First-principles data

Within RPBE//r²SCAN+rVV10, the etch step *NiI + *I → NiI2(g) (the Ni is an adatom, and takes I from the terrace) on Ni(111) with 1.2×10¹⁴ I/cm² on its terrace (0.83 nm² cell) (remark: not checked against measurements) is found to have an activation energy of 0.12 eV and an E<sub>TS</sub> − E<sub>products</sub>(ads) of 0.39 eV. Within r²SCAN+rVV10, the reaction PH3(g) → PH2* + H* (dissociative adsorption; PH2 goes to the B atom and H to the Ge atom) at the two atoms of one dimer (bare Ge and bare B) on clean Ge(001)-2×1 (2.56 nm² cell) (remark: this method missed its lab check on barriers) is found to have an activation barrier from the adsorbed state of 0.93 eV, a relative energy of the transition state (zero = separated reactants) of -0.46 eV and a reverse barrier of 1.06 eV. The reaction SiHMe3 → SiMe3* + H* (dissociative adsorption) on clean aluminum (111) surface (1.10 nm² cell) was studied in RPBE//r²SCAN+rVV10 (remark: r2SCAN+rVV10 missed its lab check on barriers), where its activation barrier from the adsorbed state equals 1.00 eV, its relative energy of the transition state (zero = separated reactants) equals 1.18 eV, its reverse barrier equals 0.32 eV and its max(E<sub>j</sub> − E<sub>i</sub>) over all states i and later states j of the reaction path equals 1.18 eV. Within rev-vdW-DF2//r²SCAN+rVV10, the reaction N-H* + SiCl4 → N-SiCl3* + HCl (first ligand exchange) on TiN(111) terminated by a full NH layer at the next N lattice sites (0.93 nm² cell) (remark: r2SCAN+rVV10 missed its lab check on barriers; a higher saddle may lie on the way) is found to have an activation barrier from the adsorbed state of 1.13 eV, a relative energy of the transition state (zero = separated reactants) of 0.78 eV, a barrier for the back reaction of the adsorbed products of 1.61 eV and an overall kinetic barrier for reaction and desorption (largest cumulative climb between any state and a later one) of 1.13 eV. The reaction SnH4(g) → SnH3* + H* (dissociative adsorption; SnH3 goes to the Ge rest atom and H to the Ge adatom) at an adatom and the nearest rest atom (bare Ge and bare Ge) on clean Ge(111)-2x2, adatom model (1.66 nm² cell) was studied in r²SCAN+rVV10 (remark: this method missed its lab check on barriers; a barrierless path may exist; a lower path may exist), where its activation barrier from the adsorbed state equals 0.44 eV, its relative energy of the transition state (zero = separated reactants) equals 0.13 eV, its reverse barrier equals 1.43 eV and its max(E<sub>j</sub> − E<sub>i</sub>) over all states i and later states j of the reaction path equals 0.44 eV. Within RPBE//r²SCAN+rVV10, the reaction O-Zr(C5H5)(NMe2)2* + H2O → O-Zr(C5H5)(NMe2)(OH)* + HNMe2 (co-reactant's ligand exchange; following O-H* + ZrCp(NMe2)3 → O-Zr(C5H5)(NMe2)2* + HNMe2; the grafted Zr is bonded to one O and one OH of the surface) on non-crystalline HfO<sub>2</sub> bearing 6.7 surface OH groups per nm² (1.19 nm² cell) (remark: r2SCAN+rVV10 missed its lab check on barriers; one patch of a glass that a learned potential made) is found to have an E<sub>a</sub> (from the adsorbed state) of 0.67 eV, a transition state energy E<sub>TS</sub> referenced to the non-interacting reactants of 0.47 eV, a reverse barrier from an intermediate of 0.89 eV and an overall kinetic barrier (largest E<sub>later</sub> − E<sub>earlier</sub> over all pairs of states, counting desorption) of 0.67 eV. The reaction O-H* + O-Sn(OH)3* → (O)2Sn(OH)2* + H2O (condensation; following O-H* + SnCl4 → O-SnCl3* + HCl and then O-SnCl3* + H2O → O-SnCl2(OH)* + HCl and then O-SnCl2(OH)* + H2O → O-SnCl(OH)2* + HCl and then O-SnCl(OH)2* + H2O → O-Sn(OH)3* + HCl; the grafted Sn is bonded to one O and one OH of the surface) on amorphous SiO2 with 4.1 OH per nm² (1.45 nm² cell) was studied in HSE06-D3(BJ)//r²SCAN+rVV10 with a ωB97M-V cluster correction (remark: not checked against measurements; one patch of a glass that a learned potential made), where its activation energy equals 0.49 eV, its transition-state energy relative to the adsorbed products equals 0.80 eV and its overall kinetic barrier (largest E<sub>later</sub> − E<sub>earlier</sub> over all pairs of states, counting desorption) equals 0.83 eV. The etch step CF3I(g) → CF3 (on 1 Si) + I (on 1 Si) (CF3I breaking its C-I bond) on clean Si(100)-p(2×2) with asymmetric dimers (1.18 nm² cell) was studied in rev-vdW-DF2//r²SCAN+rVV10 (remark: not checked against measurements), where its energy barrier from the adsorbed reactants to the transition state equals 0.40 eV, its transition state energy E<sub>TS</sub> referenced to the free reactants equals -0.33 eV and its reverse barrier equals 2.65 eV. Within ωB97M-V//r²SCAN+rVV10, the reaction AlCl3(g) + NH2* → NH(AlCl2)* + HCl(g) (exchange with a surface group; the two bonds swap partners) at a surface Al atom on H-terminated AlN(0001) apart from the reaction site (H on three top atoms in four, a neighbouring Al bears H, 1.00 nm² cell) (remark: not checked against measurements; a higher saddle may lie on the way; a lower path may exist; no saddle was found; the surface rearranged as it relaxed) is found to have an activation energy from the start of the reaction path of 3.22 eV. The etch step (*Si)Ge(OH)3 + H2O(g) + H2O(g) → *SiH + Ge(OH)4(g) + H2O(g) (H2O breaking the last Ge-Si back bond, with a second H2O as the proton's relay; once the site has reacted with 2 H2O) on Si<sub>0.5</sub>Ge<sub>0.5</sub>(100)-(2×1):H (one H per dimer atom) (at the Ge that starts bonded to O at 1.78, O at 1.79, O at 1.80 and Si at 2.40 Å, whose 2.40 Å bond breaks, 1.22 nm² cell) was studied in rev-vdW-DF2//r²SCAN+rVV10 (remark: r2SCAN+rVV10 missed its lab check on barriers; one random arrangement of the alloy; the relay never takes the proton), where its energy barrier from the adsorbed reactants to the transition state equals 2.01 eV and its transition state energy E<sub>TS</sub> referenced to the free reactants equals 1.06 eV. Within PBE0-D3(BJ) on r²SCAN+rVV10 geometries, the reaction Si-CH3 + H2S → Si-SH + CH4 of one molecule with one Si-CH3 bond in OSG (SiCOH) with one methyl group per Si atom (modeled as Si<sub>22</sub>C<sub>22</sub>O<sub>33</sub>H<sub>66</sub>) (at the bond with the lowest transition state found) (remark: barely checked against measurements; the glass is a bond-switching model; probably about 0.2 eV too low, to judge by coupled cluster on molecules) is found to have a ΔE‡ relative to the molecule's lowest minimum beside the bond of 2.23 eV. Within r²SCAN+rVV10, the reaction O-H* + FeCp2 → O-Fe(C5H5)* + CpH (first ligand exchange) on OH-terminated α-Al<sub>2</sub>O<sub>3</sub>(0001) with a bridging-OH coverage of 15.3 per nm² (1.37 nm² cell) (remark: this method missed its lab check on barriers; a spin crossing wasn't calculated; its electronic state is in doubt) is found to have an activation barrier from the adsorbed state of 3.59 eV, a relative energy of the transition state (zero = separated reactants) of 2.82 eV, a barrier for the back reaction of the adsorbed products of 1.47 eV and an overall kinetic barrier for reaction and desorption (largest cumulative climb between any state and a later one) of 3.59 eV.